DFT results

compound, symmetry, system, method, remark, result
(CH3)2NNH2 adsorbate on Ru(0001) with a preadsorbed chd density of 1.9 nm⁻², -, "1.59 nm² cell, chd: 1,3-cyclohexadiene", optB88-vdW//rev-vdW-DF2, the same calculation in rev-vdW-DF2 missed its lab check on clean surfaces; the clean surface's cell may differ in width, "E_ads − E_ads(clean surface), positive if weaker 0.42 eV"
amorphous In-Zn-O with In:Zn = 5:1, -, "O atom (bonded to 3 In and 1 Zn; 3.22 Å from the defect) at an O vacancy (charge +2; the missing O was bonded to 3 In; nearest metals In at 2.1 Å, In at 2.1 Å, In at 2.7 Å, Zn at 3.0 Å and In at 3.8 Å)", r2SCAN meta-GGA, "not checked against measurements; a learned potential made the glass; without the cell's charged background, about 0.2 eV higher per unit of positive charge; with the core hole its sign may differ", "initial-state O 1s binding energy relative to the average for oxygen in the defect-free film -0.03 eV; O 1s BE shift (initial state only, same atom, defective minus pristine) 0.09 eV"
Ag3Sn intermetallic, "Pmmn, no. 59", "Strukturbericht D0_a, b < c < a setting, stretched along [001] under uniaxial stress", GGA-PBEsol, not checked against measurements; in r2SCAN an instability sets in before the peak, critical engineering strain ε_c at peak tensile stress 18.6 %
"Rh(111) slab, initially bare, with N surface coverage of 5.4 atoms per square nanometre", -, 0.75 nm^2 surface supercell, r2SCAN+rVV10, r2SCAN+rVV10's magnetism here may be an artefact, back-bond scission count per cell 0
reaction Ti(N(CH3)2)3Cp(g) + SiCl4(g) + 8 H2(g) → TiSi(s) + 3 HCN(g) + 8 CH4(g) + 4 HCl(g), -, -, RPBE//rev-vdW-DF2, "this method missed its lab check, putting depositions too far uphill", "electronic energy of reaction -0.96 eV; ΔG_rxn (200 °C, each gas at 1 bar) -4.71 eV; ΔG_rxn (300 °C, each gas at 1 bar) -5.57 eV; ΔG_rxn (400 °C, each gas at 1 bar) -6.40 eV"
"substrate-free HfO2 film 8 cation layers thick, cut parallel to the (112) plane of the tetragonal P42/nmc crystal", -, "Miller indices referred to a 3.6 × 3.6 × 5.2 Å cell, 1 NH3 adsorbed per 36 Å² surface cell on each side", r2SCAN+rVV10, not checked against measurements; it may have no barrier to the lower form; sensitive to the arrangement of H; only metastable, mean cation q_Bader (cation layer 7 from the higher-E_vac face) 2.65 e; mean cation q_Bader (cation layer 8 from the higher-E_vac face) 2.61 e
hexagonal La2O3, -, "Zr-Si pair (Zr_La–Si_La), charge +1, spin 1/2, about Cs symmetry, nucleus: La with 7 O at 2.40 to 2.66 Å, 4.01 Å from the atom with the most spin, mean of 2 alike", PBEsol on HSE06 geometries, this charge is never the stable one, N↑ − N↓ in the atom's Voronoi cell 0.006 electrons
amorphous In-Zn-O with In:Zn = 1:1, -, "O atom (bonded to 3 In and 2 Zn; to 2 In and 1 Zn without the defect; 3.65 Å from the defect) at interstitial H (charge -1; as a hydroxyl; nearest metals In at 2.6 Å, In at 2.7 Å, In at 3.2 Å, In at 3.2 Å and In at 3.4 Å)", LAK on r2SCAN geometries, "such values missed their lab check; a learned potential made the glass; it may ionize in a larger cell; metals trap two of the electrons, and in HSE06 such forms are almost never as stable as charge +1", C_Q (e²qQ/h) of ¹⁷O 2.48 MHz
polar o-HfO2 with 12.5% of the cations replaced by Ti, -, "ε = 0% (biaxial), (111) film, Hf28Ti4O64 SQS supercell, uniform P reversal, oxygen moving across the cation planes via a Pbcm structure", HSE06 on r2SCAN+rVV10 geometries, not checked against measurements, ferroelectric switching barrier 160.4 meV per formula unit
single Pt atom inserted into an amorphous SiCN:H network with 39 at.% H, -, "0 charge state, average over supercells", r2SCAN meta-GGA, the glass is a bond-switching model, Bader charge on the platinum (Pt) atom before migration -0.79 e; total spin moment at the initial state (IS) of the hop 0.0 μ_B; d_NN(Pt) in the initial state of migration 1.87 Å; E_strain of the glass (initial state of migration) 2.88 eV
near-interface Si vacancy in Si2N2O/Si(001), -, "0.9 Å into the Si from interface 1, at a site bonded to 2 N + 2 Si, Fermi level at the VBM of Si, against Si", HISS, one site in one model; not converged with the cell's size; not checked against measurements, ΔH_f (q = -3) 9.30 eV
SiH3N(CH3)2 on Si-terminated tetragonal WSi2(112) with 4.8 CH3 nm⁻² preadsorbed, -, cell cross-section 1.24 nm^2, rev-vdW-DF2, -, C–N bond length in the adsorbate 1.45 Å; N–Si bond length in the adsorbate 1.72 Å; longest Si-H bond length in the adsorbate 1.51 Å
beta-Ga2O3, -, "vacancy-Ca pair (V_O–Ca_Ga), charge +3, spin 1, on the Ga site with 4 O at a mean 1.84 Å and the O site with 3 Ga at a mean 1.91 Å, about C1 symmetry, nucleus: O with 3 Ga at 1.84 to 1.98 Å, 2.55 Å from the atom with the most spin", HSE06 hybrid DFT, -, smallest-magnitude principal value of the ¹⁷O hyperfine tensor -3.70 MHz; intermediate-magnitude principal value of the ¹⁷O hyperfine tensor -3.82 MHz; principal component of A(¹⁷O) with the largest absolute value -35.2 MHz; core contribution to the ¹⁷O Fermi contact term 8.84 MHz
molybdenum carbide (Mo2C), "Pbcn, no. 60", Si incorporated on the C sublattice (Si_C), r2SCAN meta-GGA, -, partial charge on silicon from Bader analysis -0.25 e; local magnetic moment on Si 0 μ_B; defect relaxation volume 11.8 Å3; shortest silicon-molybdenum distance 2.30 Å
c-BN, -, "Mg-C pair (Mg_B–C_B), charge -1, spin 1/2, about C1 symmetry, nucleus: B with 4 N at 1.54 to 1.59 Å, 2.55 Å from the atom with the most spin", HSE06 hybrid DFT, this charge is never the stable one; in a test radical the isotropic part was over 25% off the all-electron value, smallest-magnitude principal value of the ¹¹B hyperfine tensor 8.78 MHz; intermediate-magnitude principal value of A(¹¹B) 9.78 MHz; largest-magnitude principal value of the ¹¹B hyperfine tensor 14.7 MHz; core-polarization contribution to the ¹¹B isotropic hyperfine coupling constant -1.51 MHz
OsAl intermetallic, "Pm-3m, no. 221", "vacancy-mediated migration of Ga, occupying the Al lattice site, associated with a missing Al atom", RPBE on r2SCAN geometries, not checked against measurements; in the lowest pair an atom of Os has filled the Al vacancy and left its own site empty, impurity–vacancy binding energy (positive if attractive) 0.20 eV
"attack of OH⁻, accompanied by N(CH3)4⁺, that cleaves the Si–Ge bond of SiH(GeH3)(OH)-GeH3 (a molecular model of SiGe) in water", -, "associative mechanism, 3 additional explicit waters, preformed etchant complex at 1 mol/L", r2SCAN-D4/SMD//B3LYP-D4, "this method missed its lab check; in ωB97M-V/SMD it lies below a neighboring minimum, so is no barrier from that side", ΔG‡(TS2) with respect to the separated reactants for Si–Ge bond scission at 25 °C 3.3 kJ/mol
cubic Y2O3, Ia-3, "Ge on Y's site next to N on O's site, charge +1, spin 1/2, on the Y site with 6 O at a mean 2.28 Å, about C1 symmetry, nucleus: N with 1 Ge at 1.86 Å and 3 Y at 2.54 to 2.64 Å, part of the defect and with the most spin", DD-PBE0 on HSE06 geometries, -, isotropic ¹⁴N hfcc 22.8 MHz; ¹⁴N dipolar HFCC A_dip (A∥ = A_iso + 2A_dip) 38.2 MHz; N↑ − N↓ in the atom's Voronoi cell 0.871 electrons
pristine (0001) facet of β-phase Si3N4, -, "surface N atom (bonded to 2 Si, and to Ta of the adsorbate; 0.1 Å below the adsorbate-free surface's top heavy atom) beside reacted Ta(NMe2)5 (split into C8H23N4Ta (on N and Si), H (on N) and C2H6N (on Si)), coverage 0.67 × 10¹⁴ cm⁻²", r2SCAN ΔSCF on r2SCAN+rVV10 geometries, "its lab check passed, but had no case like this; the surface is metastable, as it has a lower form; other products may be lower", "N 1s core ionization energy (relative to the vacuum level of the surface with no adsorbate, calibrated using one experimental peak) 402.07 eV; N 1s binding energy shift relative to the substrate peak -0.57 eV; initial-state contribution to the N 1s core-level shift relative to the substrate peak -0.06 eV; relaxation contribution to the N 1s chemical shift with respect to the substrate peak -0.51 eV"
wurtzite AlN, P63mc, "Si on Al's site next to a vacancy of N, charge -3, spin 1/2, about Cs symmetry, nucleus: Si with 3 Al at 2.32 to 2.35 Å and 2 N at 2.65 to 2.66 Å, part of the defect and with the most spin", DD-PBE0 on HSE06 geometries, the isotropic part lacks core polarization, isotropic hyperfine constant a(²⁹Si) -901 MHz; ²⁹Si anisotropic hyperfine parameter b (with A∥ = a + 2b) -30.0 MHz
diamond-cubic Ge, -, "N-N pair (N_Ge–N_Ge), at the measured lattice, charge 0, D3d symmetry, local vibrational mode: the 3rd highest of 3", HSE06 hybrid DFT, the cell may be too small, "harmonic mode frequency ω (64-site supercell, Brillouin zone sampled at one point) 322 cm-1"
Mo, "Im-3m, no. 229", "randomly placed Ru atoms on Mo sites, 6.0 defects per 100 lattice sites, static lattice, directionally averaged", PBEsol + Kubo-Greenwood, -, ρ_0 13.9 μΩ cm; specific residual resistivity of the defects ρ_0/c 2.3 μΩ cm per % of sites
amorphous In-Ga-O with In:Ga = 3:1, -, "O atom (bonded to 2 In and 1 Ga; 3.65 Å from the defect) at an O vacancy holding one H (charge +1; as H on metal; the missing O was bonded to 3 In and 1 Ga; nearest metals Ga at 2.0 Å, In at 2.1 Å, In at 2.2 Å, In at 2.4 Å and In at 3.6 Å)", LAK on r2SCAN geometries, such values missed their lab check; a learned potential made the glass, C_Q (e²qQ/h) of ¹⁷O 3.91 MHz
reaction H2O2* → 2 OH* on Ir(111) precovered with 1.9 (MeCp) per nm², -, cell cross-section 1.61 nm^2, r2SCAN+rVV10//rev-vdW-DF2, not checked against measurements, "energy change of the surface reaction, each species adsorbed on its own -2.73 eV"